Calculated properties

Compound, Symmetry, Functional, Remark, B/G ratio, Speed of sound (longitudinal) [km s⁻¹], vt [km s⁻¹], Mean sound speed [km s⁻¹], Debye temperature [K], Minimum lattice thermal conductivity [W/m-K]
PtPd3Sc4, R-3m, r²SCAN, "metallic, and in good metals electrons carry most of the heat", 3.12, 4.77, 2.26, 2.54, 290, 0.76
Pd12ScY3, P4/mmm, r²SCAN, "metallic, and in good metals electrons carry most of the heat", 2.43, 4.74, 2.44, 2.73, 318, 0.82
Zn2IrSc8, C2/m, r²SCAN, "metallic, and in good metals electrons carry most of the heat", 2.31, 4.91, 2.57, 2.88, 311, 0.74
Fe5V4Ti, P4/mmm, r²SCAN, "metallic, and in good metals electrons carry most of the heat", 1.27, 5.88, 3.64, 4.02, 511, 1.3
PtMgBiO6, P42nm, r²SCAN, -, 2.35, 5.64, 2.94, 3.29, 430, 1.2
InZnPdIr, Pmmm, r²SCAN, "metallic, and in good metals electrons carry most of the heat", 2.90, 4.50, 2.19, 2.46, 294, 0.80
BiSnPt2Ba, P21/m, r²SCAN+rVV10, "metallic, and in good metals electrons carry most of the heat", 3.73, 3.28, 1.46, 1.64, 168, 0.40
Bi5Y4Ca, Immm, r²SCAN+rVV10, "metallic, and in good metals electrons carry most of the heat", 1.94, 3.48, 1.92, 2.14, 202, 0.41
Ag2BaGeSe3S, P1, r²SCAN+rVV10, -, 2.49, 3.37, 1.73, 1.93, 195, 0.44
BP4S3Br3, P21/m, r²SCAN+rVV10, -, 1.46, 2.94, 1.76, 1.94, 197, 0.42
C9H10N2O5, P-1, r²SCAN+rVV10, -, 1.96, 4.04, 2.23, 2.48, 357, 1.1
Sn6Au4Sr, I-42m, r²SCAN, "metallic, and in good metals electrons carry most of the heat", 3.86, 3.13, 1.37, 1.55, 156, 0.37
BiRb, P21/c, r²SCAN+rVV10, -, 2.13, 1.88, 1.01, 1.13, 96, 0.18
Au4PdZr, C2/m, r²SCAN, "metallic, and in good metals electrons carry most of the heat", 3.65, 3.79, 1.70, 1.91, 220, 0.59
Ti3SiC, Pnma, r²SCAN, "metallic, and in good metals electrons carry most of the heat", 1.42, 8.49, 5.12, 5.66, 709, 1.8
Th3In5, Cmcm, r²SCAN, "metallic, and in good metals electrons carry most of the heat", 2.32, 3.60, 1.88, 2.11, 207, 0.45